DFT results

Calculations on La on Zr's site next to Nb on Zr's site in monoclinic ZrO2 (P21/c) (charge +1, spin 1/2, about C1 symmetry, nucleus: Zr with 7 O at 2.01 to 2.50 Å, 2.21 Å from the atom with the most spin) with r2SCAN on HSE06 geometries (remark: a lower, rearranged state exists; the isotropic part lacks core polarization; in a test radical the isotropic part was over 25% off the all-electron value) yield a b(⁹¹Zr) (axial hf coupling, A∥ = a + 2b) of -1.09 MHz.

With hybrid DFT (HSE06), we obtain for Cr_Hf in ordered Hf0.5Zr0.5O2 (Pc, no. 7) (polar orthorhombic phase, Hf and Zr in alternate (001) planes, charge 0, spin 1, about C1 symmetry, nucleus: Zr with 7 O at 2.04 to 2.33 Å, 3.34 Å from the atom with the most spin) (remark: hardly checked against measurements for such a metal; the isotropic part lacks core polarization) a b(⁹¹Zr) (axial hf coupling, A∥ = a + 2b) of -0.53 MHz.